First-principles data

DFT (PBE) predicts that a (010)-oriented PbCl2-type BaCl$_{2}$ surface (7.1 Å film) has an electron affinity of 2.16 eV.
DFT (PBEsol) predicts that a (10$\bar{1}$0)-oriented Pb$_{3}$STe$_{2}$ surface in P$\bar{3}$m1 (7.8 Å film) has an electron affinity of 4.14 eV.
DFT (PBE) gives a (10-10) film of LiCl (about 14 Å thick, with I for the outermost Cl) an electron affinity of 2.20 eV.
revPBE predicts that the (010) surface of Na2CdSnSe4 in C2/m (9.9 Å film) has an electron affinity of 4.19 eV.